Computed values

We ran PBE on La3Mn2Co7Ga6 [#65] and found that its unit-cell parameter a is 9.157 Å, its length of lattice vector b is 16.04 Å and its cell parameter along the c axis is 3.933 Å.
We ran PBE+D3(BJ) on Sn4NbS2Se8 [#164] (6 GPa) and found that its unit-cell parameter a is 3.646 Å, its cell parameter along the c axis is 27.85 Å, its density is 6.543 g/cc, its mean distance to the closest neighbouring atom is 2.628 Å and its mean distance d_avg of the 6 nearest atoms from the Nb site is 2.620 Å.